1. wurtzite AlN (P6_3mc, no. 186), vacancy on the N sublattice next to Si replacing Al (V_N–Si_Al), charge +1, spin 1/2, about Cs symmetry, nucleus: Al with 4 N at 1.87 to 1.92 Å, 3.09 Å from the atom with the most spin, mean of 2 alike: r²SCAN on HSE06 geometries (remark: the isotropic part lacks core polarization) ²⁷Al isotropic hyperfine coupling constant 13.3 MHz, axial part b of the aluminum-27 hyperfine interaction (A∥ = A_iso + 2b) 1.14 MHz
2. alpha-aluminium oxide (#167), Bi-for-Al substitution, charge -1, spin 1/2, about C3 symmetry, nucleus: Al with 6 O at 1.80 to 1.99 Å, 3.92 Å from the atom with the most spin, mean of 3 alike: PBEsol on HSE06 geometries (remark: the isotropic part lacks core polarization) ²⁷Al isotropic hyperfine coupling constant 4.82 MHz, axial part b of the aluminum-27 hyperfine interaction (A∥ = A_iso + 2b) 0.55 MHz